Task: estimate the r²SCAN+SOC result for Pt substituting for Ni (PtNi) in rhombohedral Ni₂PdGe₄ (space group R3̄m) (substitution level 1/8).
Answer: near-Fermi-level density of states (DOS, window half-width ≈ 0.4 eV) 0.334 states/eV per atom

Q: What does GGA-PBEsol give for a sheet of PdV2Te6?
A: The near-Fermi-level density of states (DOS, window half-width ≈ 0.4 eV) is 0.522 states/eV per atom.

Task: estimate the r²SCAN result for a neutral H interstitial in Mn2Au9Ag (space group P4/mmm) (24-atom cell) (remark: not the ground state).
Answer: near-Fermi-level density of states (DOS, window half-width ≈ 0.4 eV) 0.319 states/eV per atom, spin polarization around the Fermi energy -22.51 %, net magnetic moment of the simulation cell (spin only) 18.48 Bohr magnetons and largest single-site spin moment (m_max) 4.470 Bohr magnetons

Task: estimate the HISS result for tetragonal TiHfGe (space group P4/nmm).
Answer: near-Fermi-level density of states (DOS, window half-width ≈ 0.4 eV) 0.542 states/eV per atom

Task: estimate the vdW-DF3-opt2 result for cubic BiNiZr (space group F4̄3m).
Answer: near-Fermi-level density of states (DOS, window half-width ≈ 0.4 eV) 0.749 states/eV per atom

Q: What does mBEEF give for a neutral Se-site vacancy (v(Se)) (site 2 of 3) in trigonal VMo₃S₅Se₃ (space group P3m1) (36-site supercell)?
A: The near-Fermi-level density of states (DOS, window half-width ≈ 0.4 eV) is 0.147 states/eV per atom, the spin polarization around the Fermi energy is -21.37 %, the net magnetic moment of the simulation cell (spin only) is 2.959 Bohr magnetons and the largest single-site spin moment (m_max) is 1.154 Bohr magnetons.

Q: What does WC give for I substituting for Te in Cu2SiTe4 (space group I-42m) (12.5% I)?
A: The near-Fermi-level density of states (DOS, window half-width ≈ 0.4 eV) is 0.539 states/eV per atom.

Q: What does HISS give for Fe substituting for W in Zr2W2C3 (space group R-3m) (1 in 8)?
A: The near-Fermi-level density of states (DOS, window half-width ≈ 0.4 eV) is 0.199 states/eV per atom, the spin polarization around the Fermi energy is 0.95 %, the net magnetic moment of the simulation cell (spin only) is 2.97 Bohr magnetons and the largest single-site spin moment (m_max) is 3.203 Bohr magnetons.

Q: What does r²SCAN give for Ca substituting for Mg (CaMg) (next to 3 Ni and 5 Rh) in rhombohedral NiRh₃Mg₄ (space group R3̄m) (substitution level 1/16)?
A: The near-Fermi-level density of states (DOS, window half-width ≈ 0.4 eV) is 0.517 states/eV per atom.

Task: estimate the GGA-PBEsol result for Ga3AlN2As2 (space group P3m1).
Answer: near-Fermi-level density of states (DOS, window half-width ≈ 0.4 eV) 0.131 states/eV per atom

Q: What does GGA-PBEsol give for a neutral H interstitial in Cu6CrO8 (space group Fm-3m) (30-atom cell)?
A: The near-Fermi-level density of states (DOS, window half-width ≈ 0.4 eV) is 0.365 states/eV per atom, the spin polarization around the Fermi energy is -0.11 %, the net magnetic moment of the simulation cell (spin only) is 3.99 Bohr magnetons and the largest single-site spin moment (m_max) is 2.118 Bohr magnetons.

Q: What does GGA-PBEsol give for Ge substituting for Cr (GeCr) in cubic Ir₃Cr (space group Pm3̄m) (substitution level 1/8)?
A: The near-Fermi-level density of states (DOS, window half-width ≈ 0.4 eV) is 0.743 states/eV per atom, the spin polarization around the Fermi energy is 29.14 % and the largest single-site spin moment (m_max) is 1.696 Bohr magnetons.

Q: What does r²SCAN give for Cd substituting for Zn (CdZn) (next to 8 Sc and 6 Zn) in tetragonal Zn₄FeSc₅ (space group P4/mmm) (substitution level 1/16)?
A: The near-Fermi-level density of states (DOS, window half-width ≈ 0.4 eV) is 0.697 states/eV per atom.

Task: estimate the GGA-PBEsol result for TiMo3N4 (space group P63/mmc).
Answer: near-Fermi-level density of states (DOS, window half-width ≈ 0.4 eV) 0.442 states/eV per atom, shear modulus (VRH average) 199.0 GPa, isotropic Young's modulus in the Voigt–Reuss–Hill (VRH) scheme 503.7 GPa, elastic tensor component C11 529.0 GPa, elastic tensor component C12 264.8 GPa and elastic tensor component C13 211.5 GPa

Q: What does DFT-LDA give for rhombohedral Sn₂GaCuO₆ (space group R3)?
A: The near-Fermi-level density of states (DOS, window half-width ≈ 0.4 eV) is 0.669 states/eV per atom.

Q: What does GGA-PBEsol give for orthorhombic LaBa₃Te₄ (space group Cmmm)?
A: The near-Fermi-level density of states (DOS, window half-width ≈ 0.4 eV) is 0.373 states/eV per atom.